[DFT-PBE] monoclinic MoTa3O8 in Cm: nearest-neighbor distance averaged over Ta atoms = 1.893 Å